DFT results

At the r²SCAN level, Zr2Rh3Pt3 (space group Pmmm) shows an absorption of a small sphere in water (400 to 700 nm) of 7.4 μm²/μm³ and an absorption of a small sphere in water (700 to 1350 nm) of 4.8 μm²/μm³.
According to r²SCAN, monoclinic Ti2NiSi2 (space group No. 12) has an absorption of a small sphere in water (400 to 700 nm) of 15 μm²/μm³ and an absorption of a small sphere in water (700 to 1350 nm) of 5.2 μm²/μm³.
At the r²SCAN level, monoclinic Ni4PdN (space group No. 15) shows an absorption of a small sphere in water (400 to 700 nm) of 17 μm²/μm³ and an absorption of a small sphere in water (700 to 1350 nm) of 4.5 μm²/μm³.
At the r²SCAN level, rhombohedral KPuN2 (space group No. 166) shows an absorption of a small sphere in water (400 to 700 nm) of 9.6 μm²/μm³ and an absorption of a small sphere in water (700 to 1350 nm) of 12 μm²/μm³.
According to r²SCAN, hexagonal Y3RhPd2In3 (space group No. 189) has an absorption of a small sphere in water (400 to 700 nm) of 18 μm²/μm³ and an absorption of a small sphere in water (700 to 1350 nm) of 7.5 μm²/μm³.
At the r²SCAN level, tetragonal ScPtAu2 (space group No. 99) shows an absorption of a small sphere in water (400 to 700 nm) of 10 μm²/μm³ and an absorption of a small sphere in water (700 to 1350 nm) of 6.7 μm²/μm³.
At the r²SCAN level, Ti4PTe5 (space group C2/m) shows an absorption of a small sphere in water (400 to 700 nm) of 15 μm²/μm³ and an absorption of a small sphere in water (700 to 1350 nm) of 5.8 μm²/μm³.
According to r²SCAN, tetragonal LiGe (space group No. 88) has an absorption of a small sphere in water (400 to 700 nm) of 11 μm²/μm³ and an absorption of a small sphere in water (700 to 1350 nm) of 3.1 μm²/μm³.